Simulation summary

## the gas-phase dissociative electron attachment e⁻ + WOCl4(OH2) → WCl4(OH2) + O⁻
r2SCAN-D4//ωB97X-D3(BJ) results
remark: not checked against measurements
thermodynamic threshold (T = 0 K): 4.82 eV

## bare Ru(0001) surface, ordered monolayer of the carboxylic acid C3H6O2 (R-COOH → RCOO* + ½ H2, R = ethyl)
rev-vdW-DF2 results
remark: not checked against measurements; a small difference, which magnifies errors
differential reaction energy per molecule from 3.97 to 4.54 molecules/nm² (negative = favorable): -2.3 eV
differential reaction energy per molecule from 4.54 to 5.29 molecules/nm² (negative = favorable): -1.1 eV

## amorphous Ta2O5 with 4.7×10¹⁴ OH/cm², reaction [C4H9O3P]H* + Hf(NMe2)4 → [C4H9O3P]Hf(NMe2)3* + HNMe2 (Hf(NMe2)4 = tetrakis(dimethylamido)hafnium) at a full inhibitor layer of butylphosphonic acid (bound by BuPO3H2 + OH* → PC4H10O3* + H2O; 4.7 per nm²), less one molecule per cell,, 1.27 nm² cell
rev-vdW-DF2//r2SCAN+rVV10 results
remark: not checked against measurements; one patch of a glass that a learned potential made; the reference layer relaxed to a lower form; the slab has a lower form
energy of the transition state with respect to the separated reactants: -0.71 eV
activation barrier relative to the adsorbed state: 0.01 eV
ΔE, separated reactants → adsorbed products: -1.51 eV
overall reaction energy, separated reactants to separated products: -1.14 eV

## Cu(111) (clean) vs. a-HfO2 (6.7 OH nm⁻²), initial uptake of MoO2Cl2 after the inhibitor 3-hexyne (100 Pa; a full layer wherever it stays), precursor at 10 Pa
transition-state theory on rev-vdW-DF2//r2SCAN+rVV10 (no better than guessing on published processes) results
remark: this method missed its lab check on sticking probabilities; first steps on ideal surfaces, not a film's selectivity; one patch of a glass that a learned potential made; the limits are for a further step that takes 1 s or no time; this approach missed its lab check on selectivity; uptake on Cu(111) is rough
lower bound on the uptake rate on Cu(111) relative to that on HfO2 at 250 °C, as log10: -2.8
lower bound on the uptake rate on Cu(111) relative to that on HfO2 at 400 °C, as log10: -8.4
lower bound on the uptake rate on Cu(111) relative to that on HfO2 at 550 °C, as log10: -9.5
upper estimate of log10 of the uptake rate on Cu(111) relative to HfO2 at 250 °C: 0.0
upper estimate of log10 of the uptake rate on Cu(111) relative to HfO2 at 400 °C: -0.1
upper estimate of log10 of the uptake rate on Cu(111) relative to HfO2 at 550 °C: -0.1